Calculated properties

Compound & Space group & Method & Volume per atom [Å3/atom] \\
\hline
SrThSnTe4 & I212121 & r²SCAN+rVV10 & 33 \\